triclinic V2Bi3NaO10 (P1, triclinic) | r2SCAN meta-GGA | minimum vanadium–oxygen bond distance d_min: 1.65 Å | minimum bismuth–oxygen bond distance d_min: 2.13 Å | minimum sodium–oxygen bond distance d_min: 2.44 Å
rhombohedral SnNi2Ca (R-3m, rhombohedral) | r2SCAN meta-GGA | minimum nickel–tin bond distance d_min: 2.52 Å | minimum calcium–nickel bond distance d_min: 2.77 Å
Li4MgPt2Zn (P-4m2) | r2SCAN meta-GGA | first-neighbor distance r(Li–Li): 2.58 Å | minimum lithium–zinc bond distance d_min: 2.58 Å | minimum lithium–platinum bond distance d_min: 2.61 Å | minimum magnesium–platinum bond distance d_min: 2.70 Å
rhombohedral Ru2Rb3O6 (R3, rhombohedral) | r2SCAN meta-GGA | minimum ruthenium–oxygen bond distance d_min: 1.95 Å | minimum rubidium–oxygen bond distance d_min: 2.73 Å
orthorhombic SnNi2Y2 (Cmmm, orthorhombic) | r2SCAN meta-GGA | first-neighbor distance r(Ni–Ni): 2.43 Å | minimum nickel–tin bond distance d_min: 2.75 Å | minimum yttrium–nickel bond distance d_min: 2.84 Å
orthorhombic CuO2F (C222_1, orthorhombic) | r2SCAN+rVV10 | first-neighbor distance r(O–O): 1.30 Å | minimum copper–oxygen bond distance d_min: 1.86 Å | minimum copper–fluorine bond distance d_min: 1.89 Å
tetragonal RhRb4TeCl12 (P4/mmm, tetragonal) | r2SCAN+rVV10 | minimum rhodium–chlorine bond distance d_min: 2.33 Å | minimum tellurium–chlorine bond distance d_min: 2.51 Å | minimum rubidium–chlorine bond distance d_min: 3.46 Å
orthorhombic InScMnS3 (Cmcm, orthorhombic) | r2SCAN meta-GGA | minimum manganese–sulfur bond distance d_min: 2.33 Å | minimum scandium–sulfur bond distance d_min: 2.59 Å | minimum indium–sulfur bond distance d_min: 3.05 Å
orthorhombic Ta2HfB4 (Immm, orthorhombic) | r2SCAN meta-GGA | first-neighbor distance r(B–B): 1.83 Å | minimum tantalum–boron bond distance d_min: 2.39 Å | minimum hafnium–boron bond distance d_min: 2.47 Å
Ba2CuAu4Ge3 (P-4m2) | r2SCAN meta-GGA | minimum gold–germanium bond distance d_min: 2.61 Å | minimum copper–gold bond distance d_min: 2.61 Å | minimum barium–copper bond distance d_min: 3.45 Å
Fr2Rh3S4 (Fmmm) | r2SCAN+rVV10 | minimum rhodium–sulfur bond distance d_min: 2.33 Å | minimum francium–sulfur bond distance d_min: 3.56 Å
monoclinic SnCoY4 (C2/c, monoclinic) | r2SCAN meta-GGA | minimum yttrium–cobalt bond distance d_min: 2.81 Å | minimum yttrium–tin bond distance d_min: 3.17 Å